First-principles data

We ran r²SCAN ΔSCF on a silicon–vacancy defect pair (Si_{Zn}–v_{Zn}) in ZnO (charge 0, atom: O with 3 Zn at 1.88 to 1.89 Å, 2.1 Å from the defect) (remark: such values missed their lab check) and found that its O 1s core-level shift (CLS) referenced to the ideal bulk crystal is -1.25 eV, its initial-state O 1s binding-energy shift with respect to the pristine crystal is -1.29 eV and its final-state contribution to the O 1s core-level shift relative to the perfect crystal is 0.04 eV.

When the dissociation of adsorbed CH2CCHCCH2 into adsorbed CH2CCHCCH and H on Mo(111) is calculated with r²SCAN+rVV10//rev-vdW-DF2 (remark: not checked against measurements), the ΔE_rxn (species adsorbed separately) is -0.49 eV.

We ran CCSD(T)//ωB97X-D3(BJ) on F⁻ formation from gaseous (CF3)2CHOH by electron-induced ion-pair dissociation, leaving CF3CH(CF2)OH⁺ (parent molecule: hexafluoroisopropanol) (remark: not checked against measurements) and found that its Eth (thermochemical, 0 K) is 10.37 eV.

We ran HSE06-D3//r²SCAN+rVV10 on Zr(NMe2)4 adsorbed on bare bixbyite Y2O3(111) (undissociated, 0.52 molecules/nm²) (remark: not checked against measurements) and found that its ΔE_ads (negative means binding) is -3.62 eV.